Nb<sub>2</sub>N (P-31m, No. 162), Sc diffusing by the vacancy mechanism, on Nb's site, paired with a vacancy of Nb
functional: RPBE on r2SCAN geometries
remark: not checked against measurements; activation energies built on it missed their lab check
E<sub>m</sub> in the (001) plane: 3.01 eV
upper limit on the migration energy for diffusion in all three dimensions: 3.55 eV
E<sub>saddle</sub>,max (solute hops) − E<sub>min</sub> (solute–vacancy pair): 2.20 eV

bare monoclinic HfO2(001), surface O atom (bonded to 3 Hf; 2.7 Å below the adsorbate-free surface's top heavy atom) beside intact adsorbed SiMe3(NMe2), coverage 0.95 per nm²
functional: r2SCAN ΔSCF on r2SCAN+rVV10 geometries
remark: its lab check passed, but had no case like this; the surface is metastable, as it has a lower form; a bond of the surface opens
O 1s binding energy (referenced to the vacuum level of the adsorbate-free surface, calibrated to one measured line): 535.72 eV
oxygen 1s core-electron binding energy shift (ΔCEBE) from the same level in the substrate: -0.32 eV
O 1s BE shift from the substrate line (initial-state part only): -0.35 eV
final-state contribution to the O 1s core-level shift relative to the substrate peak: 0.03 eV

the gas-phase oxidative addition Mo(CH2CHCHCH2)2 + Si2H6 → Mo(CH2CHCHCH2)2(SiH3)2
functional: transition-state theory with Eckart tunneling on r2SCAN-D4//ωB97X-D3(BJ)
remark: the same calculation in ωB97M-V missed its lab check on rates; needs a change of spin, so may be far slower; may be far slower at low pressure; a path in another spin may be far faster
decadic logarithm of the infinite-pressure rate coefficient in cm³ s⁻¹ molecule⁻¹ for the triplet route at 100 °C: -18.3
decadic logarithm of the infinite-pressure rate coefficient in cm³ s⁻¹ molecule⁻¹ for the triplet route at 200 °C: -17.7
decadic logarithm of the infinite-pressure rate coefficient in cm³ s⁻¹ molecule⁻¹ for the triplet route at 300 °C: -17.2
decadic logarithm of the infinite-pressure rate coefficient in cm³ s⁻¹ molecule⁻¹ for the triplet route at 400 °C: -16.8

α-cristobalite SiO2(101) with 4.9 single silanols per nm², reaction O-SiH(NMe2)(OH)* + H2O → O-SiH(OH)2* + HNMe2 (co-reactant's ligand exchange; following O-H* + SiH(NMe2)3 → O-SiH(NMe2)2* + HNMe2 and then O-SiH(NMe2)2* + H2O → O-SiH(NMe2)(OH)* + HNMe2; the grafted Si is bonded to one O of the surface), 1.63 nm² cell
functional: transition-state theory on r2SCAN+rVV10
remark: this method missed its lab check on barriers; a higher saddle may lie on the way; the products lie above the transition state
log10 of the rate constant (s⁻¹) for reaction from the adsorbed state at 400 °C: 6.0

P-4m2 GaAlAs<sub>2</sub> doped with 1.4×10²¹ cm⁻³ Si (12.5% of the Al sites), ordered alloy, periodic array of neutral dopants, at the undoped r2SCAN lattice, no spin-orbit coupling
functional: LAK on r2SCAN geometries
remark: the same calculation in HSE06 missed its lab check
ΔE<sub>BM</sub> (pristine host, rigid-band model, equal electron density): 0.372 eV
optical effective mass of the undoped host in the rigid-band approximation at the same electron concentration: 0.386 mₑ
unscreened plasma energy of the undoped host in the rigid-band approximation at the same electron concentration: 2.21 eV

Ga-Zn-O in the amorphous phase (Ga:Zn at. ratio 1:5), O atom (of a hydroxyl; neighbours Zn at 1.99 Å (which has 4 O), Zn at 2.09 Å (4 O), Zn at 2.10 Å (4 O); H at 0.968 Å; 0.97 Å from the defect) at interstitial H (charge +1; as a hydroxyl; nearest metals Zn at 2.4 Å, Zn at 2.6 Å, Zn at 2.6 Å, Zn at 3.0 Å and Ga at 3.0 Å), 1 eV broadening, energy scale calibrated to ZnO's measured peak
functional: r2SCAN with half a core hole
remark: not checked against measurements; a learned potential made the glass
X-ray absorption cross-section σ at O K-edge peak 1 of 2: 1.33 Mb
maximum cross-section σ<sub>max</sub> of O K-edge absorption peak 2 of 2: 0.44 Mb

rock-salt MgO with 1 Ge for Mg and 1 Mg vacancy in 16 formula units, lowest arrangement found, stress-free, space group I4/mmm, pseudocubic axes a ≤ b ≤ c, single domain at 0 K and fixed strain
functional: PBEsol
remark: not checked against measurements; r2SCAN+rVV10 misses the rise in permittivity seen in real (Be,Mg)O films
b-axis relative permittivity between −1 and +1 MV/cm: 11.6
field-induced polarization along b at 1 MV/cm: 0.94 μC cm⁻²
stored energy density U under an electric field of 1 MV/cm along b: 0.47 J/cm³

NiAl (Pm-3m), randomly placed Rh atoms on Ni sites, 2.8 per 100 lattice sites, or 6% of the Ni sites
functional: PBEsol
DOS at E<sub>F</sub>: 0.42 states/(eV atom)

amorphous indium gallium zinc oxide with an atomic ratio of In:Ga:Zn = 3:1:2, In atom (bonded to 5 O and 1 H; to 6 O without the defect; 2.00 Å from the defect) at an O vacancy with one H 4.4 Å away (charge -1; as H on metal; the missing O was bonded to 3 In; the metals nearest to the vacant site are In at 1.5 Å, In at 2.2 Å, Ga at 2.5 Å, In at 2.7 Å and In at 3.5 Å)
functional: r²SCAN
remark: not checked against measurements; a learned potential made the glass; it may ionize in a larger cell; metals trap two of the electrons, and in HSE06 such forms are almost never as stable as charge +1; includes a lasting rearrangement of the glass; without the cell's charged background, about 0.2 eV higher per unit of positive charge; with the core hole its sign may differ
initial-state In 1s core-level binding energy shift relative to the In average in the defect-free film: -0.19 eV
ΔE<sub>B</sub>(In 1s, initial state) with respect to the same site in the defect-free cell: 0.47 eV

bare Rh(111), adsorbed product of the step SiMe3(NMe2) → SiMe3* + NMe2*, coverage 1.01 per nm²
functional: r2SCAN on r2SCAN+rVV10 geometries
remark: the product may have lower forms
work function with the adsorbate present: 4.17 eV

In-Ga-O in the amorphous phase (In:Ga at. ratio 1:2), In atom (with a share of the trapped electrons; neighbours O at 2.06, 2.12, 2.36 and 2.36 Å; nearest metal Ga at 2.60 Å; 3.05 Å from the defect) at interstitial H (charge -1; as a hydroxyl; nearest metals Ga at 2.5 Å, Ga at 2.6 Å, In at 2.8 Å, In at 3.0 Å and In at 3.1 Å)
functional: LAK on r2SCAN geometries
remark: such values missed their lab check, which had only other elements; a learned potential made the glass; metals trap two of the electrons, and in HSE06 such forms are almost never as stable as charge +1; includes a lasting rearrangement of the glass
¹¹⁵In NMR quadrupolar coupling parameter C_Q: -422 MHz
η (EFG): 0.82

ferroelectric orthorhombic (Pca2_1) Hf<sub>0.5</sub>Zr<sub>0.5</sub>O<sub>2</sub>(111) sandwiched between short-circuited Ir(111) electrodes, 6 cation planes thick, ordered alloy, fcc Ir strained to fit the film, abrupt single-domain model, polarization counted from cubic fluorite, with 1 O added for each outermost cation at its top interface, polarized away from the top interface
functional: PBEsol with a finer k-mesh on r2SCAN+rVV10 geometries
remark: the same calculation in HSE06 missed its lab check
electron barrier Φ<sub>e</sub> at the interface with negative bound polarization charge: 2.82 eV
Φ<sub>n</sub> (P pointing toward the interface): 2.03 eV
hole Schottky barrier height with polarization pointing away from the interface: 1.13 eV
Φ<sub>p</sub> (P pointing toward the interface): 1.91 eV

short-circuited W(110)/Pca2_1-HfO<sub>2</sub>(001)/W(110) heterostructure, 8 cation planes thick, bcc W strained to fit the film, abrupt single-domain model, polarization counted from cubic fluorite, with 1 O added for each outermost cation at its top interface, polarized toward the top interface, planes counted from the interface that the polarization points away from
functional: r2SCAN+rVV10
remark: not checked against measurements
layer-resolved out-of-plane cation–anion polar shift (cation layer 8): 0.27 angstrom

gas-phase dissociative electron attachment e⁻ + V(NtBu)H3 → V(NtBu)H2 + H⁻
functional: CCSD(T)//ωB97X-D3(BJ)
remark: not checked against measurements; some of this molecule's thresholds have a large triples correction
thermochemical threshold E<sub>th</sub>(0 K): 1.80 eV

CH<sub>3</sub>Br* → CH<sub>3</sub>* + Br* on W(110)
functional: harmonic transition-state theory on optB88-vdW//rev-vdW-DF2
remark: the same calculation in rev-vdW-DF2 missed its lab check on barriers
log10 of the forward rate constant in s⁻¹ at 200 °C: 10.7
log10 of the forward rate constant in s⁻¹ at 300 °C: 11.2
log10 of the forward rate constant in s⁻¹ at 400 °C: 11.5
lg(k<sub>rev</sub>/s⁻¹) at 300 °C, site-normalised, unit coverages: -8.2
log10 of the fraction of gas-phase collisions with the surface that lead to reaction at 300 °C: 0.0

amorphous indium gallium zinc oxide with an atomic ratio of In:Ga:Zn = 1:4:1, Ga atom (bonded to 3 O and 1 H; to 4 O without the defect; 1.77 Å from the defect) at an O vacancy holding one H (charge +1; as H on metal; the missing O was bonded to 3 Ga; nearest metals Ga at 1.8 Å, Ga at 2.0 Å, Ga at 2.5 Å, Ga at 3.4 Å and In at 3.6 Å)
functional: r²SCAN
remark: such values missed their lab check; a learned potential made the glass
quadrupole interaction constant C_Q of the ⁷¹Ga nucleus: 27.1 MHz
η (EFG): 0.39

ligand redistribution NbBr<sub>5</sub>(g) + BCl<sub>3</sub>(g) → NbBr<sub>4</sub>Cl(g) + BBrCl<sub>2</sub>(g)
functional: ωB97X-D3(BJ)
r_Nb–Cl (new bond in product 1): 2.30 angstrom
Nb-Cl Mayer BO (bond formed, product 1): 1.14
charge on Nb in the first product from Hirshfeld population analysis: 0.63 e
new B–Br bond length in the second product: 1.90 angstrom
second-product Mayer bond order for the newly created B–Br bond: 1.34
Hirshfeld charge of the boron atom in the second product: 0.14 e

Mo<sub>2</sub>C (Pbcn, No. 60), Hf diffusing by the vacancy mechanism, on Mo's site, paired with a vacancy of Mo, axes a < c < b
functional: RPBE on r2SCAN geometries
remark: not checked against measurements
solute–vacancy binding energy (positive = attractive): 0.04 eV

NiSi<sub>2</sub>(111)/α-quartz SiO<sub>2</sub>(0001) coincidence interface with Si and O terminations respectively, B on a Si site, substituting for Si 2.2 Å from the interface plane, one solute atom per 0.88 nm², matched at 7:4 surface cells, rotated by 19.1°, SiO2 strained by 2.4% and 2.4%
functional: r²SCAN
remark: not checked against measurements; an idealized interface, with no sites tried inside the SiO2; the partner has distorted
solute binding energy relative to a substitutional site in bulk NiSi<sub>2</sub>, negative if bound: -0.31 eV

Hf<sub>0.5</sub>Zr<sub>0.5</sub>O<sub>2</sub>:Be (Pca2₁, 3.12% cation-site substitution, 1.56% of O sites vacant for charge balance), (001) film at +2% biaxial strain, one quasi-random Zr16Hf15BeO63 cell, uniform polarization reversal with oxygen crossing the cation planes, through Pbcm
functional: LDA
remark: the same calculation in r2SCAN+rVV10 missed its lab check; real films switch at far lower fields
forward-switching intrinsic E<sub>c</sub>, from the steepest gradient of the energy–polarization path: 14.3 MV/cm
backward-switching intrinsic E<sub>c</sub>, from the steepest gradient of the energy–polarization path: 13.9 MV/cm

zinc blende ZnSe (F-43m, No. 216), Cr<sub>Zn</sub>, net spin 3 μB at charge +1 and 4 μB at charge 0
functional: r²SCAN
remark: such barriers missed their lab check, and real ones can be far lower
non-radiative electron-capture barrier by Marcus theory, starting from charge state +1: 1.10 eV
Marcus barrier for hole capture in charge state 0: 0.04 eV

amorphous indium gallium zinc oxide with an atomic ratio of In:Ga:Zn = 2:1:1, interstitial H (charge +1)
functional: r²SCAN
remark: not checked against measurements; a learned potential made the glass; with the core hole its sign may differ; some sites aren't minima in HSE06; some sites include a lasting rearrangement of the glass
1σ of ΔE<sub>B</sub>(O 1s, initial state) over 33 sites, each averaged over O within 4 Å of the defect except hydroxyl O, referenced to those atoms without the defect: 0.08 eV

Si(100)-(2×1) surface with one NH<sub>2</sub> and one H per dimer (all NH<sub>2</sub> on the same side of the dimer row), etch step (*Si)2(*SiH)Si(NH2) + H2O(g) + H2O(g) → (*Si)2Si(NH2)(OH) + *SiH2 + H2O(g) (H2O breaking the Si-Si dimer bond, with a second H2O as the proton's relay), 1.18 nm² cell
functional: r2SCAN+rVV10
remark: the saddle may be that of another motion
transition-state shift in the cell's outward dipole moment, referenced to the surface before the step: 0.19 e Å

InGaZnO4 (P2/m), Co on Ga's site, Ga and Zn ordered in rows, charge -1, spin 3/2, about Cs symmetry, nucleus: In with 6 O at 2.15 to 2.22 Å, 3.6 Å from the atom with the most spin, mean of 2 alike
functional: HSE06
C<sub>Q</sub>(¹¹⁵In): 159 MHz
quadrupole asymmetry parameter: 0.61
Voronoi spin population of the atom: 0.001 electrons
s contribution to the site's PAW-sphere spin magnetisation: 0.001 electrons
p-orbital spin population in the atom's PAW sphere: 0.001 electrons